Crystal; Symmetry; Functional; Electronic permittivity by r2SCAN
RbAuI3; I4/mmm; DFT-r2SCAN; 12.69
O4RbScSi; P63; DFT-r2SCAN; 2.63
I4Na2Pb; I4/mmm; DFT-r2SCAN; 4.76
Bi2PbS4; R-3m; DFT-r2SCAN; 12.21
vacancy-ordered double perovskite Cl6Cs2Te; -; DFT-r2SCAN; 3.30
Al2Rb2SSe3; Cm; DFT-r2SCAN; 3.60
BLiO4Si; I-4; DFT-r2SCAN; 2.61
K2O3Ti; Cmcm; DFT-r2SCAN; 3.12